DFT results

Task: estimate the r2SCAN result for a (11-20) slab of Cd2HgSeTe2 in P3m1 (6.8 Å thick film).
Answer: E_surf 0.25 J m⁻²

Task: estimate the rSCAN result for a (100) slab of GeNiPdSi in Pmn21 (7.0 Å thick film).
Answer: computed Eg 0.00 eV